Calculated properties

C-type Y₂O₃, Zr-Al pair (ZrY–AlY), charge 0, spin 1/2, on the Y site with 6 O at a mean 2.28 Å and the Y site with 6 O at a mean 2.28 Å, about C1 symmetry, nucleus: Y with 6 O at 2.26 to 2.34 Å, 3.85 Å from the atom with the most spin / DFT-HSE06 (remark: hardly checked against measurements for such a metal; the orbital term is left out, and may be large; the isotropic part lacks core polarization) / isotropic ⁸⁹Y hyperfine coupling a -20.2 MHz / axial ⁸⁹Y hyperfine coupling b (A∥ = a + 2b) -0.98 MHz